When substitutionally W-doped Zn2SnO4 (P4122) (6.25% of Zn sites, 1.5×10²¹ cm⁻³) (neutral dopants periodically arranged on sites of symmetry 2 with 6-fold oxygen coordination, undoped lattice constants from r2SCAN, SOC omitted) is calculated with r²SCAN (remark: not checked against measurements), the mean energy of the minority-spin W d level in the conduction band (above the valence band edge) is 5.37 eV, the bottom of the minority-spin W d level in the conduction band (above the valence band edge) is 4.77 eV, the top of the minority-spin W d level in the conduction band (above the valence band edge) is 5.81 eV, the filling of the minority-spin W d level in the conduction band is 0.0 % and the share on W of the minority-spin W d level in the conduction band is 46 %.